Simulation summary

Task: estimate the BEEF-vdW result for B substituting for Si in Bi4Si3O12 (space group I-43d) (1 in 6).
Answer: M_tot per cell 0.999 μB and largest local magnetic moment (spin contribution) 0.202 μB

Task: estimate the GGA-PBEsol result for the (110) surface of Rh2NiAl3 (space group P4/mmm) (4.2 Å film).
Answer: work function φ 4.8 eV